Calculated properties

With r²SCAN, we obtain for Ga3Ho5 (P63/mcm) a resistivity times mean free path along worst axis of 46.4 ×10⁻¹⁶ Ω m² and a spin polarisation of current of 0.0 %.

Calculations on VMo3Ga2C2 (P3m1) with r²SCAN yield a wavelength (dip in reflectance) of 600 nm and a reflectance (dip in reflectance) of 44 %.

With r²SCAN shifted to the HSE06 gap, we obtain for Na3YP2O8 (C2/m) a refractive index at 589 nm (at 21° from c) of 1.61, a refractive index at 589 nm (along b) of 1.61 and a refractive index at 589 nm (at 21° from a) of 1.63.

With r²SCAN+rVV10, we obtain for Ag2CaSrBr6 (R3) an energy above hull of 37 meV/atom, a cohesive energy of 3.49 eV/atom and a density of 4.51 g/cm³.

With r²SCAN, we obtain for Cs2TlMg2F7 (I4/mmm) an energy of formation of -3.23 eV/atom.

Calculations on Cs2NaCmI6 (Fm-3m) with r²SCAN+rVV10 yield a mean Bader charge (Cs) of 0.87 e, a mean Bader charge (Na) of 0.86 e, a mean Bader charge (Cm) of 1.78 e and a mean Bader charge (I) of -0.73 e.

Calculations on Ni2TmGe2 (I4/mmm) with r²SCAN yield an interband ε2 (0.5 eV) of 53, an interband ε2 (0.75 eV) of 33, an interband ε2 (1 eV) of 22, an interband ε2 (1.25 eV) of 13, an interband ε2 (1.5 eV) of 11 and an interband ε2 (2 eV) of 9.5.

Calculations on SnHg3O2F6 (P-3m1) with HSE06 yield a computed band gap of 3.39 eV.